- Ta, (110) film, about 14 Å thick, with Ti for the outermost Ta: LDA (remark: doubtful) WF 4.43 eV
- CuPt-ordered GaInAs2 in R3m, (11-20) surface, 4.2 Å film: LDA calculated E_gap 1.51 eV [measured: Ga0.5In0.5As (alloy): band gap = 0.8 eV (polycrystal, 100 K, direct, n = 5e16 to 2.5e18 cm-3, photoconductivity)]
- Fe2Co, (010)-oriented slab, around 8 Å thick, {110} surface in the parent cubic setting, substitutional Mn on the outermost Fe sites: PBEsol average nearest-neighbor distance 2.374 Å, distance between the outermost atomic planes 6.042 Å, nearest-neighbour separation between a substitutional atom and the host film 2.381 Å
- wurtzite ZnTe in P63mc, (11-20) surface, 6.4 Å film: PBE (remark: doubtful: it includes the strain energy of another functional's geometry) surface energy γ 0.21 J/m² [measured: ZnTe (F-43m): surface energy = 0.56 J/m² ((110) face, fracture energy, fracture experiments)]
- TiWCo4 in P-6m2, no. 187: EAM (force field) cell volume per atom 12.9 Å3/atom
- ordered Al0.5Ga0.5P0.5Sb0.5 in Pm, no. 6: r2SCAN elastic-constant Debye temperature TD 346.8 K
- ordered TiNCl0.5Br0.5 in R3m, no. 160, two-dimensional (2D) nanosheet, 1-layer: PBE+D3(BJ) (remark: doubtful) EA 5.16 eV
- MoCrC2 in P-3m1, (10-10) surface, 9.7 Å film: PBEsol (remark: doubtful) WF 4.61 eV
- NiAs-type MnSb: PBE cell parameter a 4.093 Å, c 5.600 Å, ρ 7.223 g cm⁻³, average nearest-neighbor distance 2.747 Å, shortest interatomic contact 2.747 Å [measured: a = 4.12, c = 5.784 Å (NiAs type), density = 6.9 g/cm³ (hexagonal, 298 K)]
- Mg2Y Laves phase, neutral Y-site vacancy (V_Y), 36-atom simulation cell: PBEsol density of states within about 0.4 eV of the Fermi energy 1.065 states/eV per atom
- RbNaH2 in P4/mmm, K substituting for Rb, 1 in 8: r2SCAN cell parameter a 3.904 Å, c 5.533 Å, average nearest-neighbor distance at the 6-coordinate dopant site 2.691 Å, atomic volume change ΔΩ/Ω0 -1.738 %
- Fe3Rh3Si2Ge in P-6, no. 174: PBEsol cell volume per atom 13.2 Å3/atom
- ordered NaCl0.75Br0.25 in Immm, no. 71, -0.75% biaxial strain in the (100) plane: PBE cell parameter a 5.738 Å, b-axis lattice constant 5.834 Å, c 11.45 Å
- CaZnMn4Se8 in F-43m, no. 216: MACE-MPA-0 (machine-learned potential) (remark: not the ground state) Hill-averaged shear modulus GH 9.88 GPa, E_VRH 28.00 GPa, largest normal-mode wavenumber at the simulation cell's Brillouin-zone center 249.0 1/cm, Voigt-Reuss-Hill Poisson ratio ν_VRH 0.417, polycrystalline P-wave velocity 3.802 km/s, transverse wave speed cT in a polycrystalline solid 1.437 km/s
- ordered Mg0.75Hg0.25S0.25Te0.75 in P3m1, no. 156: PET-MAD-S 1.6 (machine-learned potential) cell volume per atom 31.2 Å3/atom
- WMoSTeSe2 in Pm: PET-OMAD-S+D3(BJ) (machine-learned potential) bulk elastic modulus 69 GPa